DFT results

thermal ALD of Ir on Ir(111) from Ir(Me-amd)(CO)2, then N2H4, doses: 10 Pa for 2 s then 100 Pa for 10 s, with 5 s purges, Me-amd: N,N'-dimethylacetamidinate
functional: a mean-field microkinetic model on rev-vdW-DF2 (worse than guessing on published processes)
remark: this model missed its lab check; the model has no sink for the precursor's carbon, so any that stays limits growth; by-products leave only because the model's crowding weakens their binding; self-limited growth, with solid C favoured; growth that counts as self-limited may still rise with the dose
net Ir atom uptake per ALD cycle at 200 °C: 0.89 atoms/nm²